crystal & symmetry & theory & volume [Å3/atom] \\
\hline
BaSr$_{10}$Ca$_6$ & P-31m & r²SCAN & 53.4 \\